Computed values

rhombohedral Ge₅As₄Te₅ [No. 160] by r2SCAN+D4 → crystallographic density D_x 5.95 g/cm3, decomposition energy (negative if stable) 51 meV per atom, N(E_F) 0.05 per eV per atom
trigonal TlFeF₆ [No. 163] by r2SCAN+U → total magnetic moment per atom 0.00 Bohr magnetons per atom
MnMo2O7 [R-3] by r2SCAN+U → crystallographic density D_x 3.03 g/cm3, decomposition energy (negative if stable) 30 meV per atom
monoclinic Li₉Pd₂ [No. 12] by DFT (r2SCAN) → total magnetic moment per atom 0.00 Bohr magnetons per atom
orthorhombic K₃AuO₂ [No. 58] by hybrid DFT (HSE06) → atomic volume 22.7 Å3/atom
hexagonal RbNaTe [No. 194] by r2SCAN+rVV10 → E_form -1.16 eV atom⁻¹
orthorhombic SrCuCrS₃ [No. 63] by hybrid DFT (HSE06) → computed min. direct gap 1.23 eV
triclinic Ge₃HS₅Cl [No. 1] by r2SCAN+D4 → atomic volume 25.7 Å3/atom
tetragonal Pd₂Pb₁₅ [No. 87] by DFT (r2SCAN) → E_form -0.05 eV atom⁻¹
cubic Li₂PtAl [No. 216] by DFT (PBE) → total magnetic moment per atom 0.00 Bohr magnetons per atom
Fe2IBr3 [P1] by PBE+U → E_form -0.66 eV atom⁻¹
tetragonal CeCd₂F₈ [No. 121] by DFT (r2SCAN) → atomic volume 14.6 Å3/atom